Computed values

Ba<sub>2</sub>AlGaSn<sub>2</sub>H<sub>2</sub> (space group P3m1), +0.75% strain applied along the [0001] axis by DFT (PBEsol) -> energy relative to the unstrained cell 0.115 meV/atom, uniaxial stress, positive in tension 0.309 GPa
NbWTe4, two-dimensional crystal, uniaxially strained in-plane by +2%, normal to a shortest lattice vector by DFT (r2SCAN) -> lattice constant a 3.616 Å, lattice constant b 6.399 Å, mean distance to the nearest neighbour 2.752 Å, height between the outermost atoms 3.747 Å, shortest distance from Nb to its first shell of neighbours 2.785 Å, longest distance from Nb to its first shell of neighbours 2.846 Å
hafnium trisulfide (space group Cmcm), (010) plane strained biaxially by +2% by r2SCAN+D3(BJ) -> volume 21.3 Å³/atom
Ba4Pd2Au (space group R-3m) by PET-OMAD-S (machine-learned potential) -> volume 32.5 Å³/atom
2H delafossite YCuO<sub>2</sub>, (10-10) plane strained biaxially by +2.4% by evGW0@r2SCAN -> computed smallest direct gap 3.987 eV
V3MnGa2C2 (space group P-3m1), P-3m1 order with 17% unlike pairs by optPBE-vdW -> net moment 0.33 μB/atom
Pu-In compound PuIn<sub>3</sub> (space group Pm-3m) by hybrid DFT (HSE06) (remark: not the ground state) -> volume 25.1 Å³/atom
Pt7Ni3 (space group C2/m), spins alternating (010) planes by DFT (r2SCAN) -> volume 14.1 Å³/atom